Formula & Space group & System & Method & Remark & Result \\
\hline
low-density amorphous InGaZnO$_{4}$ (4.75 g/cm³) & - & O atom (of those within 4 Å) whose 1s level changes most at an O vacancy holding one H (charge +1) & LAK on r2SCAN geometries & such values missed their lab check; a learned potential made the glass; some sites include a lasting rearrangement of the glass & mean magnitude of the ¹⁷O quadrupolar coupling constant C_Q over 24 sites 3.73 MHz; lowest absolute value of C_Q(¹⁷O) across 24 sites 1.55 MHz; maximum magnitude of the ¹⁷O quadrupolar coupling constant C_Q over 24 sites 5.55 MHz; standard deviation (1σ) of the magnitude of the ¹⁷O quadrupolar coupling constant C_Q over 24 sites 1.32 MHz \\
4H-SiC & P6$_{3}$mc, hexagonal & Be–Cl defect pair (BeSi–ClC), 4H polytype, charge 0, spin 1/2, on the hexagonal site of C and the quasi-cubic site of Si, about C1 symmetry, nucleus: C with 4 Si at 1.83 to 1.90 Å, 1.83 Å from the atom with the most spin, the higher in isotropic coupling's size of 2 such & DD-PBE0 on HSE06 geometries & - & isotropic HFCC for ¹³C 25.4 MHz; anisotropic ¹³C HFC A$_{aniso}$ (A∥ = A$_{iso}$ + 2A_aniso) 2.05 MHz; net unpaired spin inside the atomic Voronoi polyhedron 0.031 electrons \\
α-cristobalite SiO2(101) with 4.9 single silanols per nm² & - & band of the B-O stretch of O bonded to B and Si (mixed with the B-O stretch of O bonded to B and Hf; one mode per cell) at the reacting site after the step B-O-H* + HfCl4 → B-O-HfCl3* + HCl (earlier: BCl3 binds at O-H and loses Cl as HCl, then H2O replaces the grafted group's Cl with OH, releasing HCl (twice)), 1.6 nm² cell & r2SCAN+rVV10 & not checked against measurements; the product may have lower forms & per-cell infrared absorption intensity for light polarized normal to the surface 360 km/mol \\
tetragonal MoSi$_{2}$ & I4/mmm, tetragonal & diffusion of interstitial S, in the fastest direction, within the (001) plane, under 1 bar of S2, as if the solution stayed dilute and no compound formed & r2SCAN + harmonic transition-state theory & not checked against measurements & log10 permeability in atoms/(m·s) at 100 °C -77.3; log10 permeability in atoms/(m·s) at 400 °C -35.2; log10 permeability in atoms/(m·s) at 800 °C -15.6 \\
B on Si's site with added H near the interface of HfO2 on Si(001) & - & 3.1 Å into the Si from interface 1, the upper (001) face of Si against HfO2 & DFT-r2SCAN & one site in one model; the passivant doesn't stay bonded at the defect; its depth differs with its charge; not checked against measurements & passivation reaction energy referenced to molecular H$_{2}$ (E$_{F}$ at Si mid-gap, negative = exothermic) 0.23 eV \\
hexagonal La$_{2}$O$_{3}$ & P$\bar{3}$m1, trigonal & Fe incorporated on the La sublattice (FeLa), charge 0, spin 5/2, about C3v symmetry, nucleus: La with 7 O at 2.33 to 2.74 Å, 3.36 Å from the atom with the most spin, mean of 3 alike & DD-PBE0 on HSE06 geometries & hardly checked against measurements for such a metal; the isotropic part lacks core polarization & isotropic HFCC for lanthanum-139 5.96 MHz; anisotropic ¹³⁹La hyperfine coupling constant b (A∥ = a + 2b) 0.71 MHz \\
the reaction CH3OH* → CH3* + OH* on Ir(111) precovered with 9.7 O per nm² & - & 1.03 nm² cell & harmonic transition-state theory on r2SCAN+rVV10//rev-vdW-DF2 & the same calculation in rev-vdW-DF2 missed its lab check on clean surfaces' barriers; the layer rearranges into a higher form than its reference, and a lower one may exist; the barrier may be too high, as the path starts above the reactants' lowest state; the search may have missed a lower arrangement of the layer & decadic logarithm of the forward rate coefficient in s⁻¹ at 200 °C -12.2; decadic logarithm of the forward rate coefficient in s⁻¹ at 300 °C -7.8; decadic logarithm of the forward rate coefficient in s⁻¹ at 400 °C -4.6; log10(k$_{rev}$/s⁻¹) at 300 °C, per site at unit coverages -3.2 \\
In-Zn-O in the amorphous phase (In:Zn at. ratio 2:1) & - & Zn atom (bonded to 5 O at 2.00 to 2.11 Å), defect-free, quenched sample 6 & r2SCAN with semicore states & such values missed their lab check; a learned potential made the glass & ⁶⁷Zn C_Q 11.7 MHz \\
RuAl & Pm-3m & randomly placed Zn atoms on Ru sites, 6.1 per 100 lattice sites, or 12% of the Ru sites, atoms at rest, averaged over directions & PBEsol + Kubo-Greenwood & - & residual resistivity ρ$_{0}$ 41.0 micro-ohm cm; ρ$_{res}$/c (c = defect concentration) 6.7 μΩ cm per % of sites \\
Mg and Ge co-doped wurtzite GaN (4.17% and 4.17% of cation sites, respectively) & - & stress-free, one quasi-random Ga44Mg2Ge2N48 cell, uniform polarization reversal through the layered hexagonal structure & DFT-r2SCAN & the same calculation in r2SCAN+rVV10 missed its lab check; real films switch at far lower fields & homogeneous-switching coercive field from the path's steepest slope, forward 40.2 MV/cm; intrinsic coercive field from the maximum slope of the switching path, backward 40.4 MV/cm \\
cubic ordered Mg$_{0.25}$Zn$_{0.75}$Se & P$\bar{4}$3m, cubic & As incorporated on the Zn sublattice (AsZn), an ordered alloy & r2SCAN with HSE06 band edges & the host's gap may be too narrow & transition level ε(+/0) measured from the VBM 1.75 eV; transition level ε(+/0) measured down from the CBM 0.89 eV; transition level ε(0/-) measured from the VBM 2.28 eV; transition level ε(0/-) measured down from the CBM 0.36 eV \\
Cl on O's site in amorphous In-Ga-Zn oxide (In:Ga:Zn = 10:1:1) & - & at an O site originally bonded to In at 2.01 Å, In at 2.12 Å, In at 2.14 Å, Fermi level at the conduction band minimum, against ½Cl2 and ½O2 & HSE06 (relaxed in HSE06) & a learned potential made the glass; not checked against measurements; one site in one model; includes a lasting rearrangement of the glass & E$_{f}$ (q = +1) 0.91 eV \\
amorphous In-Ga-Zn oxide (In:Ga:Zn = 3:2:1) & - & O atom (bonded to 2 In and 2 Ga; to 1 In and 2 Ga without the defect; 3.93 Å from the defect) at interstitial H (charge -1; as a hydroxyl; nearest metals Ga at 2.4 Å, Ga at 2.5 Å, In at 2.6 Å, In at 2.9 Å and Ga at 3.3 Å) & DFT-r2SCAN & such values missed their lab check; a learned potential made the glass; metals trap two of the electrons, and in HSE06 such forms are almost never as stable as charge +1 & ¹⁷O QCC (C_Q) -1.45 MHz; electric field gradient asymmetry parameter 0.80 \\
corundum (Al$_{2}$O$_{3}$) & - & Be incorporated on the Al sublattice (BeAl), net spin 2 μB at charge +1 and 1 μB at charge 0 & r2SCAN + one-dimensional multiphonon theory with HSE06 coupling & from an extrapolated curve; such values missed their lab check badly, and real capture can be far faster & hole-capture cross section of the 0 charge state at room temperature, direct multiphonon process 2.7e-16 cm² \\
outdiffusion of atomic hydrogen at the cobalt/silicon-terminated CoSi$_{2}$(110) surface & - & the most weakly bound atom of an adsorbed layer of 9.9 H atoms/nm² (8 per cell), with the others left on the surface, from its most stable site 2.15 to 4.3 Å deep to that up to 2.15 Å deep, no tunneling & BEEF-vdW + harmonic transition-state theory on rescaled rev-vdW-DF2 geometries and vibrations & not checked against measurements & log10 k (k in s⁻¹) at 200 °C 11.2; log10 k (k in s⁻¹) at 300 °C 11.6; log10 k (k in s⁻¹) at 400 °C 11.8 \\
β-Si$_{3}$N$_{4}$ & - & C–Mg defect pair (CSi–MgSi), charge -1, spin 1/2, about C1 symmetry, nucleus: N with 2 Si at 1.68 Å and 1 Mg at 1.97 Å, 2.59 Å from the atom with the most spin & DFT-HSE06 & - & smallest-magnitude principal value of the ¹⁴N hyperfine tensor 10.5 MHz; ¹⁴N principal hyperfine coupling constant (middle by magnitude) 10.7 MHz; ¹⁴N hyperfine A-tensor eigenvalue with the largest absolute value 49.5 MHz; core-polarization contribution to the ¹⁴N isotropic hyperfine coupling constant -12.6 MHz \\
an extra C atom in amorphous Al60Ti40 & - & mean over cells, without zero-point energy & RPBE on rescaled r2SCAN geometries & not checked against measurements; for H in metallic glasses such barriers are mostly above the measured ones; a learned potential made the glass & permeation barrier per C atom with respect to diamond 0.82 eV; activation energy for diffusion 1.86 eV \\
anatase TiO$_{2}$:Cl (I41/amd) with Cl_O on 1.56% of O sites, 9.1×10²⁰ cm⁻³ & - & periodic array of neutral dopants, at the undoped r2SCAN lattice, site symmetry m & DFT-r2SCAN & the same calculation in HSE06 missed its lab check; another form is close in energy, and other methods may prefer it & spin–orbit coupling (SOC) correction to the optical mass for rigid-band filling of the pure host to the same electron density 0.0 % \\
m-ZrO$_{2}$($\bar{1}$11) carrying 2.3 terminal OH/nm², 2.3 bridging OH/nm² and 2.3 H$_{2}$O/nm² & - & reaction O-H* + ZnEt2 → O-ZnEt* + C2H6 (first ligand exchange), 1.33 nm² cell & r2SCAN+rVV10 & - & zero-point vibrational contribution to ΔE$_{ads}$ in the pre-reaction state 0.00 eV \\
initially clean Al(110) surface with O at a coverage of 6.7 × 10¹⁴ cm⁻² & - & recoil ejection of Al from the surface, kick along the outward normal to the Al atom, which has 7 Al-Al and 4 Al-O bonds to the surface and lies 1.75 Å below the highest atom, 0.90 nm² cell at 0 K & r2SCAN molecular dynamics & this method missed its lab check on differences between elements' cohesive energies; from the kinematics of one elastic head-on hit from behind, so not a sputtering threshold & E$_{min}$ for He ions to deliver the threshold recoil 18.8 eV; E$_{min}$ for Ne ions to deliver the threshold recoil 8.63 eV; E$_{min}$ for Ar ions to deliver the threshold recoil 8.78 eV; E$_{min}$ for Kr ions to deliver the threshold recoil 11.5 eV; E$_{min}$ for Xe ions to deliver the threshold recoil 14.9 eV; threshold incident electron energy E$_{th}$ for knock-on ejection 95.1 keV \\
Si-site Ti near the boundary between SiO$_{2}$ and polar-face 4H-SiC & - & 1.3 Å into the amorphous SiO2 from interface 2, the C face, (000-1), of 4H-SiC against SiO2, at a site bonded to 1 C + 3 O & DFT-r2SCAN & one site in one model; shallow levels aren't counted & lowest-energy charge state throughout the 4H-SiC gap 0.00 e \\
clean GaN(10$\bar{1}$0) & - & surface N atom (bonded to 3 Ga, and to Ru of the adsorbate; 0.1 Å below the adsorbate-free surface's top heavy atom) beside reacted RuO4 (split into O3Ru (on Ga and N) and O (on Ga)), coverage 1.01 per nm² & PBEsol ΔSCF on r2SCAN+rVV10 geometries & its lab check passed, but had no case like this; other products may be lower & N 1s binding energy (referenced to the vacuum level of the adsorbate-free surface, calibrated to one measured line) 401.90 eV; ΔE$_{B}$(N 1s) relative to the substrate line -0.18 eV \\
cubic Y2O3 & Ia-3 & Al on Y's site next to a vacancy of O, charge +1, C1 symmetry, local vibrational mode: the only one, mainly a stretch of O-Al & DFT-r2SCAN & may lie within the host's longitudinal optical band & squared amplitude of the normalised mass-weighted eigenvector on one O atom at a distance of 1.83 Å from the defect Al 0.31; kinetic energy distribution (KED) fraction for the Al atom in the defect 0.16; kinetic energy fraction of the mode localized on an O atom near the defect 0.15 \\
acetylacetonate loss Rh(acac)(CO)$_{2}$* → Rh(CO)$_{2}$* + acac* over Rh(111) carrying a preadsorbed Al layer of 11.4 per nm² & - & 1.57 nm² cell, acac: acetylacetonate & harmonic transition-state theory on r2SCAN+rVV10//rev-vdW-DF2 & the same calculation in rev-vdW-DF2 missed its lab check on clean surfaces' barriers; the layer has a lower arrangement that the search missed; the barrier may be far too high, as the path may not begin at the reactant's lowest pose; the surface itself rearranges; the layer rearranges into a higher form than its reference, and a lower one may exist; the search may have missed a lower arrangement of the layer; the slab's lower magnetic state isn't used; may be too fast, as any rise to the separated fragments isn't counted & log10 of the reaction probability per gas-surface collision at 300 °C 0.0 \\
Pca2₁ Hf$_{0.5}$Zr$_{0.5}$O$_{2}$ with 12.5% Ta on cation sites and 6.25% N on anion sites & - & stress-free, one quasi-random Hf14Zr14Ta4O60N4 cell & DFT-r2SCAN & - & mean static dielectric constant at fixed strain 25.3; static dielectric constant for E ∥ a (long axis), clamped cell 21.9; static relative permittivity ε$_{r}$ along the b axis at constant strain 26.8; κ along the polar axis c (static, fixed strain) 27.3 \\
cubic MgO & Fm$\bar{3}$m, cubic & Na–Na defect pair (NaMg–NaMg), charge 0, spin 1, about D2h symmetry, nucleus: Mg with 6 O at 2.07 to 2.20 Å, 4.5 Å from the atom with the most spin, mean of 4 alike & DD-PBE0 on HSE06 geometries & HSE06, which gave the structure, may spread the hole too far; the isotropic part lacks core polarization & isotropic part of the ²⁵Mg hyperfine tensor 0.43 MHz; anisotropic ²⁵Mg hyperfine coupling constant b (A∥ = a + 2b) -0.10 MHz \\
orthorhombic TiSi$_{2}$ & Cmcm, orthorhombic & Y diffusion via vacancies, on Ti's site, paired with a vacancy of Ti, axes a < c < b & DFT-r2SCAN & this method missed its lab check; an upper bound & activation energy of diffusion at a fixed vacancy concentration 5.54 eV \\
polar orthorhombic (Pca21) ZrO2 with Al on 6.25% of the cation sites and W on 3.12% of the cation sites & - & stress-free, one quasi-random Zr29Al2WO64 cell, lowest unconstrained path found for polarization reversal in 32 formula units & HSE06 on r2SCAN+rVV10 geometries & not checked against measurements & ferroelectric switching barrier 6.2 meV per formula unit \\
hydrolytic cleavage of the silicon–germanium bond of the SiGe model compound Si(OH)$_{3}$-GeH$_{3}$ by H$_{3}$O⁺ in aqueous acid & - & 3 further explicit waters, etchant at 1 mol/L, associative path & PBE0-D3(BJ)/SMD//B3LYP-D4 & this method missed its lab check; the change with temperature is unreliable; probably too high, as the hydronium must stay beside the bond; ωB97M-V's barriers for Ge and SiGe are far above those from measured etch rates & log10 of the Eyring rate constant per bond (s⁻¹) at 80 °C and 1 M etchant -7.1; log10 of the Eyring rate constant per bond (s⁻¹) at 160 °C and 1 M etchant -5.4 \\
In-Ga-O in the amorphous phase (In:Ga at. ratio 1:1) & - & O atom (bonded to 1 In and 2 Ga; 3.82 Å from the defect) at an O vacancy (charge 0; the missing O was bonded to 1 In and 2 Ga; nearest metals Ga at 1.5 Å, Ga at 1.7 Å, In at 2.3 Å, In at 3.5 Å and In at 3.6 Å) & LAK on r2SCAN geometries & such values missed their lab check; a learned potential made the glass & ¹⁷O QCC (C_Q) 3.94 MHz \\
m-HfO$_{2}$($\bar{1}$11) fluorinated to 18.3 F atoms/nm² & - & one impact of a neutral 35 eV Ar atom, incident along the normal, aimed at a point 0.1 Å from the highest atom, which is F, on a line that passes 0.08 Å from F 1.8 Å above the top and 0.69 Å from Hf at the top, slab at 0 K, at the moment of the greatest force on the projectile & r2SCAN+rVV10 on r2SCAN geometries & not checked against measurements; one trajectory, not a mean & potential energy V (zero for the slab at rest with the projectile far away) 16.41 eV \\
gaseous Zr(NCO)(NMe2)3 & - & name: tris(dimethylamido)(isocyanato)zirconium & binary-encounter-Bethe (BEB) theory on G0W0 levels//ωB97X-D3(BJ) & not checked against measurements & total ionization cross section at an incident electron energy of 10 eV 0.715 Å²; total ionization cross section at an incident electron energy of 12 eV 2.21 Å²; total ionization cross section at an incident electron energy of 15 eV 5.32 Å²; total ionization cross section at an incident electron energy of 20 eV 12.9 Å²; total ionization cross section at an incident electron energy of 30 eV 24.0 Å²; total ionization cross section at an incident electron energy of 50 eV 33.3 Å² \\